intermetallic ZrAg4 (C2/m) by r²SCAN -> atomic volume 18 Å³ per atom
intermetallic Nb3WMo2 (Cm), (010) face, 6.4 Å film by PBEsol -> workfunction 4.2 eV
platinum digermanide (PtGe2) (P-1), neutral Pt-on-Ge antisite defect (site 1 of 2), 36-atom cell by HSE12s -> electronic density of states near the Fermi level (within about 0.4 eV) 0.330 states/eV per atom
Zr6BiSb (zirconium bismuth antimonide) (Pm-3), neutral native Bi interstitial, 32-atom cell by PBEsol -> electronic density of states near the Fermi level (within about 0.4 eV) 1.059 states/eV per atom